Computed values

Within r²SCAN+rVV10, the 8-formula-unit KTaO3 perovskite supercell with 2 Nb substituted for Ta (one quasi-random cell, stress-free, space group Cm, pseudocubic axes a ≤ b ≤ c) (remark: this method missed its lab check; functionals disagree on how polar it is; the cell is polar, so this may be a frozen ferroelectric's response; the soft mode is very sensitive to the pseudopotentials) is found to have an ω_soft (E ∥ a) of 83 cm-1, a frequency of the soft mode polarized along b of 83 cm-1, a soft phonon frequency for polarization along c of 78 cm-1, a ratio of the soft-mode dielectric strength to the ionic permittivity along a of 0.50, a soft-mode fraction of the ionic dielectric constant along b of 0.50 and a Δε_soft/ε_ion along c of 0.61.
a (001)-stacked superlattice of perovskite-structured BaTiO3 and CaTiO3 (1 and 1 cation planes in turn, stress-free, space group Pmm2) was studied in HSE06 on r²SCAN+rVV10 geometries (remark: not checked against measurements), where its theoretical band-gap energy equals 3.5 eV.
Within r²SCAN+rVV10, free-standing monolayer 1H-MoS2 with one Re_Mo substitutional defect and one adsorbed Sn atom (remark: this method missed its lab check) is found to have a transition-state energy relative to the isolated atom, for passage through the sheet of 3.89 eV, an energy of the penetration transition state referenced to bulk Sn of 7.28 eV and a ΔETS for passing through the sheet (ref. adatom on pristine sheet) of 5.08 eV.
A surface Al atom (bonded to 4 N; level with the adsorbate-free surface's top heavy atom) beside reacted F2 (split into 2 × F (on Al)) on bare AlN(10-10) (coverage 1.08 per nm²) was studied in r²SCAN ΔSCF on r²SCAN+rVV10 geometries (remark: its lab check passed, but had no case like this; other products may be lower), where its Al 2p3/2 core-level shift with respect to the substrate line equals 0.30 eV, its ΔBE_initial(Al 2p3/2) vs. substrate peak equals 0.07 eV and its final-state relaxation term in BE(Al 2p3/2) − BE(substrate Al 2p3/2) equals 0.23 eV.
the prereaction complex for gas-phase formation of Al(OH)3 and CH4 from Al(CH3)(OH)2 and H2O by protonolysis (singlet) was studied in ωB97X-D3(BJ), where its relative entropy at 298 K and 1 bar (vs. separated reactants) equals -138.0 J/(mol K) and its Hirshfeld charge of the first reactant fragment equals -0.26 e.
One N2 molecule in GeS2 glass (at one cell's lowest site, centred 3.3 Å from the nearest atom of the undisturbed glass, closest contact N to Ge 2.98 Å) was studied in r²SCAN+rVV10 (remark: not checked against measurements; a learned potential made the glass), where its E(host + dissolved gas) − E(host) − E(free gas) equals -0.19 eV and its change in zero-point energy on dissolution equals 0.03 eV.
Within r²SCAN on HSE06 geometries, interstitial Rh in alpha-Al2O3 (R-3c) (charge +2, spin 1/2, about Ci symmetry, nucleus: O with 4 Al at 1.85 to 1.98 Å, 4.67 Å from the atom with the most spin, mean of 2 alike) (remark: in a test radical the isotropic part was over 25% off the all-electron value) is found to have a Fermi contact hyperfine coupling a_iso of ¹⁷O of -4.30 MHz and an anisotropic ¹⁷O hyperfine coupling constant b (A∥ = a + 2b) of -0.84 MHz.
Within transition-state theory on HSE06-D3(BJ)//r²SCAN+rVV10, the reaction O-Zr(C5H5)(NMe2)2* + O3 → O-Zr(C5H5)(NMe2)(NMeCH2-OOOH)* (oxidant's insertion; following O-H* + ZrCp(NMe2)3 → O-Zr(C5H5)(NMe2)2* + HNMe2; the grafted Zr is bonded to one O of the surface) on alpha-cristobalite SiO2 (101) surface, single silanol coverage 4.9 /nm² (1.63 nm² cell) (remark: not checked against measurements; a higher saddle may lie on the way; a lower path may exist; an electron probably moves on adsorption; one determinant describes ozone poorly; the surface has already gained unpaired spins) is found to have a log10 of the rate constant in s⁻¹ from the adsorbed state at 100 °C of 4.8, a log10 of the rate constant in s⁻¹ from the adsorbed state at 200 °C of 6.3, a log10 of the rate constant in s⁻¹ from the adsorbed state at 300 °C of 7.3 and a log10 of the rate constant in s⁻¹ from the adsorbed state at 400 °C of 8.0.
A Zn atom (bonded to 4 O; 3.62 Å from the defect) at an O vacancy holding one H (charge -1; as H on metal; the missing O was bonded to 1 Ga and 2 Zn; nearest metals Zn at 1.5 Å, Zn at 2.1 Å, Ga at 2.7 Å, Ga at 2.9 Å and Ga at 3.4 Å) in amorphous gallium-zinc oxide (1:1 Ga:Zn) was studied in DFT-r2SCAN (remark: not checked against measurements; a learned potential made the glass; metals trap two of the electrons; without the cell's charged background, about 0.2 eV higher per unit of positive charge; with the core hole its sign may differ), where its Zn 1s XPS binding energy shift (initial-state approximation) referenced to the mean of all Zn sites in the defect-free film equals -0.12 eV and its change in the atom's initial-state Zn 1s binding energy on introducing the defect equals -0.09 eV.
the gas-phase abstraction Sb(N(CH3)2)3 + CH3 → Sb(CH3NCH2)(N(CH3)2)2 + CH4 was studied in ωB97X-D3(BJ), where its C–H bond distance (reacting bond, first reactant) equals 1.11 Å, its Mayer's bond order for the reacting carbon-hydrogen bond in the first-listed reactant equals 0.95, its Hirshfeld charge of Sb in the first reactant equals 0.45 e and its partial charge on the reacting carbon atom of the first reactant (Hirshfeld) equals -0.08 e.
Within DFT-r2SCAN, one impact of a neutral 25 eV H atom on uncovered MgO(100) substrate (incident along the normal, aimed at a point 0.1 Å from the highest Mg atom, on a line that passes 0.10 Å from Mg at the top and 0.09 Å from O 2.1 Å below the top, slab at 0 K, at the moment of the greatest force on the projectile) (remark: not checked against measurements; the pseudopotentials make the closest collision's repulsion too high; one trajectory, not a mean) is found to have a relative potential energy (reference: substrate at rest, projectile far from the surface) of 23.61 eV.
Within PBEsol on HSE06 geometries, Mg on Hf's site next to Y on Hf's site in monoclinic HfO2 (P21/c) (charge 0, spin 1/2, about C1 symmetry, nucleus: Mg with 6 O at 1.98 to 2.30 Å, part of the defect, 2.3 Å from the atom with the most spin) (remark: the isotropic part lacks core polarization) is found to have an isotropic hyperfine constant a(²⁵Mg) of 0.35 MHz and an anisotropic ²⁵Mg hyperfine coupling constant b (A∥ = a + 2b) of -0.24 MHz.
Mg_Si at the coincidence-site-lattice interface between Si-terminated CoSi2(111) and bilayer graphene (substituting for Si 0.8 Å from the interface plane, one solute atom per 1.10 nm², matched at 3:7 surface cells, rotated by 10.9°, graphene strained by 0.1% and 0.1%) was studied in r²SCAN+rVV10 (remark: not checked against measurements; an idealized interface, with no sites tried inside the graphene), where its segregation energy relative to a substitutional site in bulk CoSi2 (negative = favorable segregation) equals -1.32 eV.
Within DFT-PBEsol, diffusion of the pair of substitutional As and a vacancy on Si sites along the Σ5 (310)[001] symmetric tilt grain boundary in fluorite NiSi2 (remark: not checked against measurements) is found to have a segregation energy referenced to the identical defect in bulk NiSi2 (negative values favor segregation) of -0.37 eV.
Within r²SCAN ΔSCF, a complex of niobium incorporated on the tungsten sublattice and a vacant selenium site in 2H-WSe2 (2H polytype, at the measured lattice, charge -1, atom: Se with 2 W at 2.50 Å and 1 Nb at 2.54 Å, 2.5 Å from the defect) (remark: such values missed their lab check, which had only other elements) is found to have a ΔEB(Se 3d) relative to the perfect crystal of -0.73 eV, an initial-state Se 3d binding-energy shift with respect to the pristine crystal of -0.73 eV and a final-state relaxation contribution to the Se 3d BE shift from the perfect-lattice value of 0.00 eV.
A complex of nitrogen incorporated on the oxygen sublattice and nitrogen incorporated on the oxygen sublattice in InGaZnO4 (P2/m, No. 10) (Ga and Zn ordered in rows, charge -1, spin 1/2, on the O site with 2 Ga and 2 Zn at a mean 2.03 Å and the O site with 2 Ga and 2 Zn at a mean 2.03 Å, about C1 symmetry, nucleus: In with 6 O at 2.15 to 2.22 Å, 3.23 Å from the atom with the most spin) was studied in PBEsol on HSE06 geometries, where its quadrupolar coupling constant CQ of ¹¹⁵In equals 148 MHz and its Voronoi spin population of the atom equals -0.001 electrons.